Computed values

When a Se self-interstitial (Se<sub>i</sub>) in Zr<sub>3</sub>Sn<sub>2</sub>Se<sub>8</sub> [C2/m] (at the defect's most favorable μ limit) is calculated with r²SCAN+rVV10 with HSE06 band edges (remark: further charges may be stable), the formation energy with Fermi level at valence band top (charge 0) is 0.65 eV and the formation energy with Fermi level at valence band top (charge -2) is 3.03 eV.
When an Al-site vacancy (V<sub>Al</sub>) in GaAl<sub>3</sub>Sb<sub>4</sub> [P-43m] (at the defect's most favorable μ limit) is calculated with r²SCAN+rVV10 with HSE06 band edges, the formation energy with Fermi level at valence band top (charge +1) is 2.55 eV, the formation energy with Fermi level at valence band top (charge 0) is 2.75 eV, the formation energy with Fermi level at valence band top (charge -1) is 3.04 eV, the formation energy with Fermi level at valence band top (charge -2) is 3.60 eV and the formation energy with Fermi level at valence band top (charge -3) is 4.42 eV.
We ran r²SCAN with HSE06 band edges on a Li-site vacancy (V<sub>Li</sub>) in LiNbO<sub>2</sub> [R3m] (at the defect's most favorable μ limit) and found that its formation energy with Fermi level at valence band top (charge 0) is 0.59 eV and its formation energy with Fermi level at valence band top (charge -1) is 0.64 eV.
We ran r²SCAN with HSE06 band edges on Ni on Ge's site in Sr3GeO5 [P4/ncc] (in the growth that favours it most) (remark: further charges may be stable) and found that its formation energy with Fermi level at valence band top (charge 0) is 0.96 eV, its formation energy with Fermi level at valence band top (charge -1) is 2.09 eV, its formation energy with Fermi level at valence band top (charge -2) is 5.13 eV, its formation energy with Fermi level at valence band top (charge -3) is 9.74 eV and its formation energy with Fermi level at valence band top (charge -4) is 15.17 eV.